First-principles data

Compound	Space group	Case	Method	Frequency below which phonons contribute 50% of κL in 100 nm grains [cm^-1]	Frequency below which phonons contribute 90% of κL in 100 nm grains [cm^-1]
triclinic CrO(SeO4)	P-1	at 300 K	r2SCAN	91	348
tetragonal BeCdGe2As4	I-4	at 600 K	r2SCAN	55	130
monoclinic BaLaZrN3	P21/m	at 600 K	r2SCAN	68	339
CaMnTeO6	P312	at 600 K	r²SCAN+U	104	278
monoclinic Zr3O3N2	Cm	at 300 K	r2SCAN	97	250
FePtSbO6	P-31c	at 600 K	r²SCAN+U	100	301
monoclinic Cu2ZnSiSe2S2	C2	at 300 K	r2SCAN	46	88
tetragonal BaLa2MnS5	I4/mcm	at 300 K	r2SCAN	48	161
trigonal Ag2ScInO4	P-3m1	at 300 K	r2SCAN	113	276
orthorhombic Mg2PdO4	Cmmm	at 300 K	r2SCAN	173	354
BaGe(AsO4)2	C2/m	at 600 K	r2SCAN	105	462
orthorhombic Cs2NaScP2	Ibam	at 600 K	r²SCAN+rVV10	45	174
orthorhombic Co2(TeO3)F2	Pnma	at 600 K	r²SCAN+U	62	250
monoclinic Sc2GeO5	C2/c	at 300 K	r2SCAN	88	225
orthorhombic Ho2HfS5	Pnma	at 300 K	r2SCAN	53	129
SrLaNiRuO6	Pc	at 300 K	r²SCAN+U	63	211
monoclinic BiRuTe	P21/c	at 600 K	r2SCAN	57	121
triclinic CoNi7Si8	P-1	at 300 K	r2SCAN	98	174
orthorhombic SrAl2S4	Fddd	at 300 K	r2SCAN	58	235
tetragonal Sn3O4	P42/mbc	at 600 K	r2SCAN	45	232
tetragonal ordered Sr0.5Ca0.5F2	P4/mmm	at 300 K	r2SCAN	105	261
tetragonal ordered Mg0.5Hg0.5Te	P-4m2	at 300 K	r²SCAN+rVV10	40	79
NaSr4Sb3O12	P21/c	at 300 K	r2SCAN	59	271
triclinic CaRuO4	P-1	at 300 K	r2SCAN	77	244
tetragonal YIn(PO4)2	I-4m2	at 600 K	r2SCAN	92	347
monoclinic PdGeSeS2	C2/m	at 300 K	r²SCAN+rVV10	70	135
CsNaHfO3	Cmcm	at 600 K	r2SCAN	53	477
rhombohedral DyOF	R-3m	at 300 K	r2SCAN	95	237
CdAl2SeS3	P1	at 600 K	r2SCAN	44	120
La2HfO5	Pnma	at 300 K	r2SCAN	69	172
Gd2OSeF2	P63/m	at 600 K	r2SCAN	59	142
YCrGeO5	Pbam	at 600 K	r²SCAN+U	87	310